Computed values

formula  space group  theory  formation energy [eV per atom]
Hf1 Mo1 N2  P-3m1  LDA  -1.25